Q: What does r2SCAN+rVV10 give for a Zr atom (in C9H17N2Zr; bonded to 2 N and 5 C, and to 2 Si and Ti of the surface) of reacted ZrCp(NMe2)3 (split into C9H17N2Zr (on Si and Ti) and C2H6N (on Ti)) on pristine (001) facet of C54-type TiSi2 (coverage 0.64 per nm²) (remark: the thin slab distorts; the surface is metastable, as it has a lower form; other products may be lower)?
A: The shortest Zr–N bond length is 2.15 Å, the max. Zr-N bond distance is 2.34 Å, the shortest Zr–C bond length is 2.51 Å, the max. Zr-C bond distance is 2.67 Å, the smallest r(Zr–Si) to a substrate atom is 2.82 Å and the d_max(Zr–Si) to the surface is 2.87 Å.

Q: What does all-electron r2SCAN ΔSCF on r2SCAN+rVV10 geometries give for an N atom (bonded to 2 H and Si) of gaseous aminotrimethylsilane (SiMe3(NH2)) (isolated molecule)?
A: The N 1s BE shift from N with 3 bonded H neighbors in NH3 vapor is -1.46 eV.

Task: estimate the r²SCAN result for ZrO2:Be (Pca2₁, 3.12% cation-site substitution, 1.56% of O sites vacant for charge balance) ((001) film at +2% biaxial strain, one quasi-random Zr31BeO63 cell, uniform polarization reversal with oxygen crossing the cation planes, through Pbcm) (remark: not checked against measurements).
Answer: barrier height for polarization switching 164.5 meV per formula unit, ΔE between final and initial polarization states, E_final − E_initial, with dopants kept on their original sites 18.4 meV per formula unit and spontaneous polarization Ps (half the switched charge along c) 76.8 μC cm⁻²

Q: What does HSE06+D3(BJ) give for interstitial hydrogen close to the interface of a-HfO2 on 1L WSe2 (4.0 Å into the amorphous HfO2 from interface 1, bonded to 1 O at charge +1, bonded to 2 Hf at charge -1) (remark: one site in one model)?
A: The net spin magnetic moment in charge state -1 is 0.00 μ_B, the closest-neighbor bond length of the H atom, to Hf, charge state -1 is 2.011 Å and the net atomic charge on the H atom from IAO population analysis, charge state -1 is -0.28 e.